Crystal & Space group & Case & Functional & V/N [A^3/atom] \\
\hline
BiNb$_2$TaO$_{10}$ & Amm2, orthorhombic & - & PET-OMat-S+D3(BJ) (machine-learned potential) & 18.1 \\
TaW6Mo & P2/m & - & DFT (PBE) & 16.2 \\
ZnMgO$_2$ & Cmmm, orthorhombic & - & PET-OMAD-S (machine-learned potential) & 12.4 \\
HfTi3Si4 & Pmn21 & -1.5% biaxial strain in the (001) plane & PW91 & 15.3 \\
B32 lithium aluminide & - & - & r2SCAN meta-GGA & 15.9 \\
SrAlGeH & P3m1 & - & DFT (PBEsol) & 18.8 \\
NiCoCaAs$_2$ & I$\bar{4}$m2, tetragonal & - & DFT (PBEsol) & 15.9 \\
ZnCd$_2$CuO$_4$ & P3m1, trigonal & - & MACE-MPA-0 (machine-learned potential) & 14.4 \\